DFT results

| Formula | Symmetry | System | Functional | Remark | Result |
|---|---|---|---|---|---|
| Mn2FePt2Ni7 | Cmmm, orthorhombic | neutral Ni-site vacancy (next to 4 Mn, 4 Ni and 4 Pt), 24-atom host supercell | DFT-r2SCAN | - | density of states within about 0.4 eV of the Fermi level 0.615 states/eV per atom; spin polarisation near the Fermi level -37.62 %; net spin moment of the cell 31.86 μB; largest spin moment on one atom 3.845 μB |
| Sr2CaPd4In3 | P-4m2, tetragonal | neutral In-site vacancy (5-fold site), 30-atom host supercell | DFT-r2SCAN | - | density of states within about 0.4 eV of the Fermi level 0.491 states/eV per atom |
| CrPdAu2 | P4/mmm, tetragonal | - | DFT-PBEsol | - | density of states within about 0.4 eV of the Fermi level 0.675 states/eV per atom; spin polarisation near the Fermi level 80.42 %; largest spin moment on one atom 3.584 μB |
| ordered HfSe1.5Te0.5 | P3m1, trigonal | As-on-Te substitution (site 1 of 2), 1 out of 8 | optB88-vdW | - | density of states within about 0.4 eV of the Fermi level 0.166 states/eV per atom |
| SrLaAs2O8 | I-4, tetragonal | - | DFT-r2SCAN | - | density of states within about 0.4 eV of the Fermi level 0.759 states/eV per atom |
| HfAg3S4 | P-43m | neutral Ag-on-Hf antisite, 32-atom cell | AM05 | - | density of states within about 0.4 eV of the Fermi level 0.691 states/eV per atom |
| La2MnPd3Sb4 | C222 | - | DFT-PBEsol | not the ground state | density of states within about 0.4 eV of the Fermi level 0.559 states/eV per atom; spin polarisation near the Fermi level -29.14 %; largest spin moment on one atom 3.534 μB |
| SrZrCu10 | Pmmm | - | DFT-HSE06 | - | density of states within about 0.4 eV of the Fermi level 0.405 states/eV per atom |
| Hf4Zr8AgAu3 | I4/mmm, tetragonal | - | DFT-r2SCAN | - | density of states within about 0.4 eV of the Fermi level 0.820 states/eV per atom; energy of mixing from HfZr2Ag and HfZr2Au in the P4/mmm structure -1.373 meV/atom |
| Sr5Ge3 | I4/mcm | La substituting for Sr (4-fold site), 5% La | optB86b-vdW | doubtful: the average over energy may be far from the value at the Fermi level itself, and can even change the other way | density of states within about 0.4 eV of the Fermi level 0.436 states/eV per atom |
| NbMnRuIr | F-43m, cubic | - | DFT-HSE06 | - | density of states within about 0.4 eV of the Fermi level 0.124 states/eV per atom; spin polarisation near the Fermi level 12.46 %; largest spin moment on one atom 4.288 μB |
| Fe5Co | P-1 | - | DFT-PBEsol | doubtful: it relaxed to a cell whose proportions differ from the given one's by over 8% | density of states within about 0.4 eV of the Fermi level 0.809 states/eV per atom; spin polarisation near the Fermi level 15.62 %; shear modulus (Hill average) 99.55 GPa; Young's modulus (Hill average) 256.5 GPa; largest spin moment on one atom 2.459 μB; Poisson's ratio (Hill average) 0.288 |
| lead palladium oxide | Imma, orthorhombic | neutral Pd-site vacancy, 32-atom host supercell | DFT-PBEsol | - | density of states within about 0.4 eV of the Fermi level 0.356 states/eV per atom |
| CaYPd5Si2 | P4/mmm, tetragonal | - | TM | - | density of states within about 0.4 eV of the Fermi level 0.461 states/eV per atom |
| Rb2WClBr5 | I4mm, tetragonal | - | DFT-r2SCAN | - | density of states within about 0.4 eV of the Fermi level 0.819 states/eV per atom |
| VTa4NbC6 | P3m1 | neutral Nb vacancy, 48-atom cell | MS0 | - | density of states within about 0.4 eV of the Fermi level 0.309 states/eV per atom |